{"formula": "orthorhombic BiF₃", "sg": "Cmcm", "xc": "HSEsol", "computed VBM–CBM gap [eV]": 6.28}
{"formula": "tetragonal Ta₄Ru₅Al", "sg": "P4/mmm", "xc": "vdW-DF-cx", "computed VBM–CBM gap [eV]": 0.00}
{"formula": "trigonal WPdTe₃Se", "sg": "P3m1", "xc": "LDA", "computed VBM–CBM gap [eV]": 0.00}
{"formula": "tetragonal TiVO₄", "sg": "I4̄m2", "xc": "sX-LDA", "computed VBM–CBM gap [eV]": 0.00}
{"formula": "monoclinic Sc₄AsSe₄", "sg": "C2/m", "xc": "TPSS", "computed VBM–CBM gap [eV]": 0.00}
{"formula": "tetragonal Nb₄VC₄", "sg": "I4/m", "xc": "r²SCAN", "computed VBM–CBM gap [eV]": 0.00}
{"formula": "trigonal Mo₃VSe₃Te₅", "sg": "P3m1", "case": "at 6 GPa", "xc": "rev-vdW-DF2", "computed VBM–CBM gap [eV]": 0.00}
{"formula": "trigonal SrMg₂Te₃", "sg": "P3̄m1", "xc": "MS2", "computed VBM–CBM gap [eV]": 1.46}
{"formula": "rhombohedral YScGa₂N₄", "sg": "R3m", "case": "lattice parameters set to YScIn₂N₄ values", "xc": "HSE06", "remark": "doubtful: a control may not isolate what it is meant to, or may not be quite as described", "computed VBM–CBM gap [eV]": 1.51}
{"formula": "monoclinic Ag₃InP₂O₈", "sg": "C2/m", "case": "biaxially strained by +1.5% in the (001) plane", "xc": "DSH", "computed VBM–CBM gap [eV]": 4.30}
{"formula": "trigonal TaWMo₂C₄", "sg": "P3m1", "case": "at 4.5 GPa", "xc": "r²SCAN", "computed VBM–CBM gap [eV]": 0.00}
{"formula": "V3CAs", "sg": "Cmcm", "xc": "r2SCAN+SOC", "computed VBM–CBM gap [eV]": 0.00}
{"formula": "CsCu2P", "sg": "I41/amd", "case": "at 1 GPa", "xc": "HSE06", "computed VBM–CBM gap [eV]": 1.67}
{"formula": "rhombohedral Sn₄S₂SeTe", "sg": "R3m", "xc": "r2SCAN50", "remark": "doubtful", "computed VBM–CBM gap [eV]": 1.54}
{"formula": "FePt3", "sg": "I4/mmm", "case": "-0.75% biaxial strain in the (001) plane", "xc": "HSE06", "computed VBM–CBM gap [eV]": 0.00}
{"formula": "LiCrTe2", "sg": "P-3m1", "case": "spins 120° spiral", "xc": "HSE06", "computed VBM–CBM gap [eV]": 0.51}
{"formula": "InGaMgO4", "sg": "R3m", "xc": "HSE03", "computed VBM–CBM gap [eV]": 3.46}
{"formula": "rhombohedral Rb₄PtAs₂", "sg": "R3̄m", "case": "at 6 GPa", "xc": "HSE06", "computed VBM–CBM gap [eV]": 0.00}
{"formula": "orthorhombic Sc₂Cu₂Al", "sg": "Immm", "xc": "HSE06", "computed VBM–CBM gap [eV]": 0.00}
{"formula": "orthorhombic Pt₃Ni₃Mg₂", "sg": "Pmmm", "case": "lattice parameters set to Pt₃Ni₃Zn₂ values", "xc": "PBEsol", "computed VBM–CBM gap [eV]": 0.00}
{"formula": "orthorhombic GaB₂As₃", "sg": "Imm2", "xc": "CAM-B3LYP", "computed VBM–CBM gap [eV]": 3.96}
{"formula": "cubic LiPd₂Zn", "sg": "Fm3̄m", "xc": "HSE06", "computed VBM–CBM gap [eV]": 0.00}
{"formula": "monoclinic Au₂I₄BrCl", "sg": "Pm", "xc": "PBEsol+D3", "computed VBM–CBM gap [eV]": 0.59}
{"formula": "tetragonal Cs₃FeO₄", "sg": "I4/mmm", "xc": "PBEsol", "remark": "doubtful: the gap is so narrow that the bands may be crossed or inverted", "computed VBM–CBM gap [eV]": 0.12}
{"formula": "Hf4Zr2FeAs2", "sg": "Amm2", "case": "-1% uniaxial strain along [010]", "xc": "PBEsol", "computed VBM–CBM gap [eV]": 0.00}
{"formula": "rhombohedral Sc₄RuCo₂Zn", "sg": "R3̄m", "xc": "HSE06", "computed VBM–CBM gap [eV]": 0.00}
{"formula": "trigonal SnZnSe₂", "sg": "P3m1", "xc": "HSE06+D3(BJ)", "computed VBM–CBM gap [eV]": 0.79}
{"formula": "orthorhombic ordered Ga₀.₅Al₀.₅Bi", "sg": "Pmm2", "case": "biaxially strained by -1.5% in the (001) plane", "xc": "LDA", "computed VBM–CBM gap [eV]": 0.00}
{"formula": "trigonal Ba₃Sc₂HfO₉", "sg": "P3̄m1", "case": "biaxially strained by +1% in the (0001) plane, cell otherwise fixed", "xc": "PBEsol", "computed VBM–CBM gap [eV]": 0.00}
{"formula": "orthorhombic Y₃Rh₂ZnAu₂", "sg": "Ama2", "case": "+4.5% shear deformation between [100] and [001]", "xc": "vdW-DF-C09", "computed VBM–CBM gap [eV]": 0.00}
{"formula": "TaCo2B4", "sg": "Immm", "xc": "WC", "computed VBM–CBM gap [eV]": 0.00}
{"formula": "Bi4Te4SeS", "sg": "P2/m", "case": "-0.75% uniaxial strain along [010]", "xc": "evGW@r2SCAN", "computed VBM–CBM gap [eV]": 0.73}